Computed values

formula  system  theory  remark  removal energy (at the easiest site found, with any ligands taken from the surface) [eV]
initially bare m-HfO2(-111) after substitution of 5.3 O/nm² by 2 Br per O removed  removal of one surface atom as HfBr4(g), 1.31 nm² cell  rev-vdW-DF2//r2SCAN+rVV10  not checked against measurements; a rebuilt layer, which a real surface needn't reach; an upper bound  2.23
GaN(10-10) slab with 9.1 HCl per nm² adsorbed on its originally bare surface  removal of one surface atom as GaCl3(g), 0.99 nm² cell  r2SCAN+rVV10  not checked against measurements; a rebuilt layer, which a real surface needn't reach; an upper bound  0.66
hydroxylated anatase TiO2(001) (4.7 terminal OH nm⁻²) after exchange of 4.7 OH nm⁻² for F  removal of one surface atom as TiF4(g), 1.28 nm² cell  rev-vdW-DF2//r2SCAN+rVV10  not checked against measurements; an upper bound  5.48
initially clean (100) surface of TiN after 2.8 N per nm² have each been replaced by 3 Cl  removal of one surface atom as TiCl4(g), 0.71 nm² cell  rev-vdW-DF2//r2SCAN+rVV10  not checked against measurements; a rebuilt layer, which a real surface needn't reach; an upper bound  2.94
1L-MoS2 after adsorption of 1.4 H/nm²  removal of one surface atom as H2S(g), 1.40 nm² cell  rev-vdW-DF2//r2SCAN+rVV10  not checked against measurements; an upper bound  -0.11
initially bare Cu(111), after adsorbing 1.5 I per nm²  removal of one surface atom as CuI(g), 0.66 nm² cell  rev-vdW-DF2//r2SCAN+rVV10  not checked against measurements; an upper bound  4.16
reconstructed clean β-Ga2O3(010) surface after replacement of 2.9 O atoms per nm² with 2 Cl each  removal of one surface atom as GaCl3(g), 1.37 nm² cell  r2SCAN+rVV10  not checked against measurements; a rebuilt layer, which a real surface needn't reach; an upper bound  3.81
initially clean Mo(110) after adsorption of 10.7 Br atoms per nm²  removal of one surface atom as MoBr5(g), 0.84 nm² cell  r2SCAN+rVV10  not checked against measurements; an upper bound  5.23
Si(111), with one H on each top Si atom, after adsorbing 1.7 HCl per nm²  removal of one surface atom as SiH2(g), 1.15 nm² cell  rev-vdW-DF2//r2SCAN+rVV10  not checked against measurements; a rebuilt layer, which a real surface needn't reach; an upper bound  4.04
initially bare α-quartz SiO2(0001), closed by siloxane bridges, after adsorbing 3.5 HCl per nm²  removal of one surface atom as H2O(g), 1.44 nm² cell  r2SCAN+rVV10  not checked against measurements; a rebuilt layer, which a real surface needn't reach; an upper bound  1.46
Si0.5Ge0.5(100)-(2×1), with one H on each dimer atom, after adsorbing 3.3 O per nm²  removal of one surface atom as SiO(g), 1.23 nm² cell  r2SCAN+rVV10  not checked against measurements; a rebuilt layer, which a real surface needn't reach; an upper bound; one random arrangement of the alloy  4.31
fluorinated wurtzite ZnO(0001), with 5.6 bridging F per nm², after adsorbing 3.7 HF per nm²  removal of one surface atom as ZnF2(g), 1.08 nm² cell  r2SCAN+rVV10  not checked against measurements; a rebuilt layer, which a real surface needn't reach; an upper bound; the polar slab has an unscreened field  4.26
initially bare amorphous InGaZnO4 surface at an adsorbed HF coverage of 6.0 nm⁻²  removal of one surface atom as ZnF2(g), 1.16 nm² cell  HSE06//r2SCAN+rVV10  not checked against measurements; a rebuilt layer, which a real surface needn't reach; an upper bound; one patch of a glass that a learned potential made  3.81
initially bare Ge(100), with buckled dimers (p(2×2)), after adsorbing 9.4 H per nm²  removal of one surface atom as GeH4(g), 1.28 nm² cell  RPBE//r2SCAN+rVV10  not checked against measurements; a rebuilt layer, which a real surface needn't reach; an upper bound  2.37
initially clean Al(110) after adsorption of 4.4 Cl atoms per nm²  removal of one surface atom as AlCl3(g), 0.90 nm² cell  RPBE//r2SCAN+rVV10  not checked against measurements; an upper bound  0.61
initially bare amorphous Al2O3, after adsorbing 14.4 HCl per nm²  removal of one surface atom as H2O(g), 1.11 nm² cell  rev-vdW-DF2//r2SCAN+rVV10  not checked against measurements; a rebuilt layer, which a real surface needn't reach; an upper bound; one patch of a glass that a learned potential made  1.06
initially bare Pd(110), after adsorbing 2.3 Cl per nm²  removal of one surface atom as PdCl2(g), 0.86 nm² cell  r2SCAN+rVV10  not checked against measurements; an upper bound; its electronic state is in doubt; r2SCAN+rVV10's magnetism here may be an artefact  5.64
initially uncovered monoclinic-phase ZrO2 (-111) facet following adsorption of 5.3 HCl per square nanometre  removal of one surface atom as ZrCl4(g), 1.33 nm² cell  HSE06//r2SCAN+rVV10  not checked against measurements; a rebuilt layer, which a real surface needn't reach; an upper bound  4.74
bare 2×1-reconstructed diamond(100), dimers symmetric, following hydrogen adsorption to 7.9 × 10¹⁴ cm⁻²  removal of one surface atom as CH(g), 1.01 nm² cell  r2SCAN+rVV10  not checked against measurements; an upper bound; its electronic state is in doubt; r2SCAN+rVV10's magnetism here may be an artefact  10.19
initially clean β-Si3N4(10-10) with 4.5 N/nm² replaced by Cl (3 Cl per N)  removal of one surface atom as SiCl4(g), 1.32 nm² cell  HSE06//r2SCAN+rVV10  not checked against measurements; a rebuilt layer, which a real surface needn't reach; an upper bound  4.32
AlN(10-10), with one OH on each top Al and one H on each top N, after adsorbing 4.3 HCl per nm²  removal of one surface atom as NH3(g), 0.93 nm² cell  HSE06//r2SCAN+rVV10  not checked against measurements; a rebuilt layer, which a real surface needn't reach; an upper bound; the starting surface has a lower form  2.10
(111)-oriented bixbyite Y2O3 with 1.5 oxygen atoms per nm² of its clean surface exchanged for chlorine at 2 Cl per O  removal of one surface atom as YCl3(g), 1.94 nm² cell  r2SCAN+rVV10  not checked against measurements; an upper bound  8.69
restructured hydroxylated hexagonal La2O3(0001) carrying OH, following ligand exchange of 10.0 OH nm⁻² for Br  removal of one surface atom as LaBr3(g), 1.20 nm² cell  rev-vdW-DF2//r2SCAN+rVV10  not checked against measurements; a rebuilt layer, which a real surface needn't reach; an upper bound  3.89
initially clean Ir(111) after adsorption of 11.8 Br atoms per nm²  removal of one surface atom as IrBr2(g), 0.76 nm² cell  r2SCAN+rVV10  not checked against measurements; a rebuilt layer, which a real surface needn't reach; an upper bound  3.27